Compound & Symmetry & System & Method & Remark & Result \\
\hline
an O vacancy holding one H in amorphous In-Ga oxide (In:Ga = 1:2) & - & mean over sites, Fermi level at the conduction band minimum, against ½O2 and ½H2 & HISS & a learned potential made the glass; not checked against measurements; some of its traps are shallow in r2SCAN, and may ionise in a larger cell & formation energy at charge -1 4.49 eV \\
antipolar orthorhombic (Pbca) HfO2 with Te on 3.12% of the cation sites & - & stress-free, one quasi-random Hf31TeO64 cell & GGA-PBEsol & not checked against measurements & shortest lattice parameter of the pseudocubic cell 5.000 Å; intermediate axis length of the pseudocubic unit cell 5.056 Å; long-axis lattice parameter of the pseudocubic cell 5.226 Å \\
gaseous Cu(OAc) & - & name: (acetato)copper & r2SCAN-D4//ωB97X-D3(BJ) & not checked against measurements; the double hybrid and the other functionals disagree & vertical ionization potential 8.40 eV; adiabatic ionization energy 8.03 eV \\
clean Mo(110) surface & - & surface Mo atom (bonded to 10 Mo, and to S of the adsorbate; 0.1 Å above the adsorbate-free surface's top heavy atom; one of 2 alike) beside intact adsorbed H2S, at a coverage of 0.89/nm² & RPBE ΔSCF on r2SCAN+rVV10 geometries & at best metastable, as a reacted form is lower & binding energy E$_{b}$ of the molybdenum 3d5/2 level with respect to the Fermi energy after calibration to one experimental line 227.71 eV; molybdenum 3d5/2 core-electron binding energy shift (ΔCEBE) from the same level in the substrate -0.19 eV \\
bare Ge(100), with buckled dimers (p(2×2)) & - & N atom (bonded to 2 H and C, and to Ge of the surface) of intact adsorbed aniline, coverage 0.78 per nm² & PBEsol ΔSCF on r2SCAN+rVV10 geometries & - & N 1s binding energy (referenced to the vacuum level of the adsorbate-free surface, calibrated to one measured line) 405.77 eV \\
an isolated pair of neutral Ne and K atoms & - & lowest electronic state found, relative to the separate atoms & scalar-relativistic r2SCAN & not checked against measurements & interaction potential at an internuclear distance of 0.125 Å 9671.2 eV; interaction potential at an internuclear distance of 0.15 Å 7105.0 eV; interaction potential at an internuclear distance of 0.2 Å 4147.0 eV; interaction potential at an internuclear distance of 0.25 Å 2602.4 eV; interaction potential at an internuclear distance of 0.3 Å 1739.8 eV; interaction potential at an internuclear distance of 0.35 Å 1231.1 eV \\
HfH$_{2}$F$_{2}$⁺(g) dissociating from its rearranged geometry to HfH$_{2}$F⁺(g) and F(g) & - & - & ωB97M-V//ωB97X-D3(BJ) & not checked against measurements & 0 K dissociation energy 5.26 eV \\
InGaZnO$_{4}$ (space group R3m) doped with 1.4×10²¹ cm⁻³ Ti on 11.1% of the Ga sites & - & non-SOC calculation, crystal with distinct Ga and Zn layers, ordered array of charge-neutral dopants, undoped lattice constants from r2SCAN & LAK on r2SCAN geometries & not checked against measurements & unfolded-band spectral weight at k$_{F}$ 70 %; contribution of titanium orbitals to the band on the Fermi surface (FS) 19 %; percentage contribution of the replaced atom to the undoped band at the Fermi level 1.9 % \\
MoClBr$_{2}$⁻ formation by gas-phase elimination of atomic Br from MoClBr$_{3}$⁻ & - & - & ωB97M-V//ωB97X-D3(BJ) & not checked against measurements & 0 K dissociation energy 2.97 eV \\
bare Cu(111) & - & reaction AlMe3 → AlMe2* + Me* (AlMe3 = trimethylaluminium), 0.88 nm² cell, gas at 10 Pa & transition-state theory on optB88-vdW//r2SCAN+rVV10 & r2SCAN+rVV10 missed its lab check on sticking probabilities; a lower path may exist & log10 of the surface reaction rate constant relative to the adsorbed state, k in s⁻¹, T = 250 °C 10.7 \\
wurtzite AlN with Hf on 4.17% of the cation sites and C on 4.17% of the anion sites & - & zero pressure, one Al$_{46}$Hf$_{2}$C$_{2}$N$_{46}$ SQS & HSE06 hybrid DFT & this method missed its lab check & calculated VBM–CBM gap (counting any defect levels) 4.79 eV \\
zinc-blende Si$_{0.5}$Ge$_{0.5}$ & F$\bar{4}$3m & defect pair of a P-for-Si substitution and H at an interstitial site, an ordered alloy, charge +1, spin 1/2, about C3v symmetry, nucleus: Si with 4 Ge at 2.39 to 2.40 Å, 5.79 Å from the atom with the most spin, mean of 3 alike & DD-PBE0 on HSE06 geometries & this charge is never the stable one & N↑ − N↓ in the atom's Voronoi cell 0.021 electrons \\
amorphous In-Ga-Zn oxide (In:Ga:Zn = 10:1:1) & - & O atom (bonded to 4 In; 2.64 Å from the defect) at interstitial H (charge -1; as H on metal; nearest metals In at 1.8 Å, In at 1.8 Å, In at 3.2 Å, In at 3.3 Å and In at 3.5 Å) & LAK on r2SCAN geometries & such values missed their lab check; a learned potential made the glass; usually not the lowest form at this charge; includes a lasting rearrangement of the glass & oxygen-17 quadrupolar coupling C_Q 1.94 MHz \\
wurtzite GaN with Lu on 8.33% of the cation sites & - & stress-free, one quasi-random Ga44Lu4N48 cell & r2SCAN+rVV10 & not checked against measurements & thickness-mode electromechanical coupling coefficient kt² 3.1 % \\
La in place of Zr at the 180° domain wall on (010) in polar orthorhombic (Pca21) ZrO2 & - & with the tetragonal pattern reversed and the polar layers in register, which is locally Pbca, charge -1, defect at (0, 0, 0) of the non-polar parent's cell, one defect per 54 Å² of wall & r2SCAN on r2SCAN+rVV10 geometries & not checked against measurements; uncorrected for its images' field, which can attract the wall & binding energy between defect and domain wall, E$_{b}$ > 0 for attraction 0.084 eV; absolute energy difference between the two domains 0.000 eV \\
uncharged aqueous species [Si(C$_{3}$H$_{2}$O$_{4}$)(C$_{3}$H$_{3}$O$_{4}$)(OH)(H$_{2}$O)$_{2}$] & - & octahedral, singlet, ligand bound by 3 carboxyl O, protonated at carboxyl O; ligand, in any protonation state: malonate & ωB97M-V/SMD//B3LYP-D4 with 12 explicit outer waters & - & summed IAO partial charge of the outer waters 0.22 e \\
cluster of 3 Ti atoms on Ti(0001) & - & lowest-energy geometry found, no chemical reaction with the support & RPBE & the same calculation in r2SCAN+rVV10 missed its lab check; the slab's magnetism may be an artefact & island binding energy per atom with respect to well-separated adatoms (> 0 if bound) 0.33 eV; detachment energy of one atom to an isolated adatom 0.72 eV; formation energy per atom with respect to bulk metal 0.38 eV; cohesive energy per atom of the adsorbed cluster, including its bonding to the surface, vs. free atoms (positive = bound) 4.43 eV \\
gaseous RhCp(CO)2 & - & name: dicarbonyl(cyclopentadienyl)rhodium & ωB97M-V//ωB97X-D3(BJ) & - & ΔE$_{relax}$ (cation, neutral geometry → cation geometry) -0.34 eV \\
bare CoSi2(111), ending in a Si-Co-Si trilayer & - & surface Si atom (bonded to 3 Co and 2 Si, and to C of the adsorbate; 0.1 Å below the adsorbate-free surface's top heavy atom) beside intact adsorbed CF3COOH, coverage 0.91 per nm² & r2SCAN ΔSCF on r2SCAN+rVV10 geometries & its lab check passed, but had no case like this; at best metastable, as a reacted form is lower & binding energy E$_{b}$ of the silicon 2p3/2 level with respect to the Fermi energy after calibration to one experimental line 99.26 eV; silicon 2p3/2 core-electron binding energy shift (ΔCEBE) from the same level in the substrate -0.13 eV; Si 2p3/2 CLS in the initial-state approximation, relative to the substrate peak -0.08 eV; final-state term of ΔE$_{B}$(Si 2p3/2) relative to the substrate peak -0.05 eV \\
hydroxylated ($\bar{1}$11) surface of monoclinic HfO$_{2}$ with 2.3 terminal OH/nm² and 2.3 bridging OH/nm² & - & band of the O-H stretch of OH bonded to Hf (one mode per cell) at the reacting site before the step O-H* + SiMe3Cl → O-SiMe3* + HCl, 1.3 nm² surface cell & rev-vdW-DF2 & such values missed their lab check in r2SCAN+rVV10 & harmonic wavenumber 3684 cm-1 \\
c-Si & - & defect pair of substitutional Au and C at an interstitial site, charge 0, spin 3/2, about Cs symmetry, nucleus: C with 3 Si at 1.81 to 1.83 Å, part of the defect and with the most spin & HSE06 hybrid DFT & a state with opposed spins is lower; the ground state is unsure & smallest-magnitude principal component of the carbon-13 HFC tensor 1.51 MHz; principal ¹³C hyperfine coupling constant of intermediate magnitude 4.03 MHz; principal ¹³C hyperfine coupling constant of largest magnitude 51.7 MHz; part of the ¹³C hyperfine constant a$_{iso}$ due to core-electron spin polarization -20.7 MHz \\
the reaction Ti(N(CH3)2)* → Ti(CH3NCH2)* + H* on Si/Ti-terminated Ti5Si3(0001) & - & - & RPBE//rev-vdW-DF2 & the program warned about an electronic state; its magnetic state may differ from rev-vdW-DF2's & activation energy from the adsorbed reactant 0.10 eV \\
C54 TiSi$_{2}$ (113) twin boundary with interstitial fluorine & - & 1.4 solute atoms per nm², axes named a < b < c & r2SCAN meta-GGA & - & minimum F-Ti internuclear distance 1.98 Å; q$_{Bader}$(F solute) -0.83 e; increase in normal expansion over the pure, solute-free grain boundary 0.18 Å \\
gaseous FeBr & - & name: iron monobromide & ωB97X-D3(BJ) & a ground state's spin is unsure & vibrational zero-point energy 0.019 eV; ω$_{e}$ 302 cm-1 \\